[OFR2] monoclinic ZrTi2MoN2 (P2/m), neutral H(i), 24 atoms/cell: density of states within about 0.4 eV of the Fermi level = 0.460 states/eV per atom
[DFT-r2SCAN] LaFeSnN (P4/nmm): density of states within about 0.4 eV of the Fermi level = 0.306 states/eV per atom, spin polarisation near the Fermi level = -8.74 %, largest spin moment on one atom = 2.600 μB
[mBEEF] monoclinic GeSi11C2 (Cm), N(C) (site 1 of 2), substitution level 1/6: density of states within about 0.4 eV of the Fermi level = 0.065 states/eV per atom
[DFT-PBEsol] VTaO4 (I-4m2), Ni substituting for V, 1 in 5: density of states within about 0.4 eV of the Fermi level = 0.448 states/eV per atom, spin polarisation near the Fermi level = 59.31 %, net spin moment of the cell = 8.194 μB, largest spin moment on one atom = 1.331 μB
[MS1] tetragonal La2Pt3AgSi4 (P-4m2), neutral v(Si) (site 1 of 3), 40 atoms/cell: density of states within about 0.4 eV of the Fermi level = 0.457 states/eV per atom
[MGGAC] WC-type HfS (P-6m2), O(S), substitution level 1/18: density of states within about 0.4 eV of the Fermi level = 0.082 states/eV per atom
[WC] tetragonal Sn4S5 (I4/m), neutral v(S) (5-fold site), 36 atoms/cell: density of states within about 0.4 eV of the Fermi level = 0.158 states/eV per atom
[DFT-r2SCAN] rhombohedral Nb2V2C3 (R3m), Mn(Nb) (6-fold site), substitution level 1/8: density of states within about 0.4 eV of the Fermi level = 0.525 states/eV per atom
[r2SCAN+SOC] rhombohedral Ti6CSb (R-3): density of states within about 0.4 eV of the Fermi level = 0.721 states/eV per atom
[DFT-r2SCAN] orthorhombic La2Zn4GaAl3 (C222), Hf(La), substitution level 1/6: density of states within about 0.4 eV of the Fermi level = 0.268 states/eV per atom
[mBEEF] Ba2Cu6P3 (P-62m), Ca substituting for Ba, 1 in 6: density of states within about 0.4 eV of the Fermi level = 0.186 states/eV per atom
[HSEsol] NiAs-type AlAs (P6_3/mmc, hexagonal), bismuth at the aluminum position, 6.25% Bi doping: density of states within about 0.4 eV of the Fermi level = 0.162 states/eV per atom